Simulation summary

1. tetragonal MnFeCo [I4mm]: DFT-r2SCAN DOS within ~0.4 eV of EF 0.729 states/eV per atom, DOS spin polarization near EF 29.68 %, maximum spin magnetic moment on a single atom 2.931 μ_B
2. hexagonal ZrMoN2 [P-6m2]: DFT-PBEsol DOS within ~0.4 eV of EF 0.431 states/eV per atom
3. trigonal Sn2SSe [P3m1]: DFT-PBE (remark: doubtful) DOS within ~0.4 eV of EF 0.087 states/eV per atom
4. FeCoPdPtB4 [Pm], 1 + 1 superlattice: DFT-r2SCAN DOS within ~0.4 eV of EF 0.272 states/eV per atom